Simulation summary

When H atom transfer from adsorbed SiHCl<sub>2</sub> to the Si-terminated (112) surface of tetragonal MoSi<sub>2</sub>, leaving SiCl<sub>2</sub>* is calculated with r²SCAN+rVV10//rev-vdW-DF2 (remark: the same calculation in rev-vdW-DF2 missed its lab check), the activation energy from the adsorbed reactant is 0.70 eV.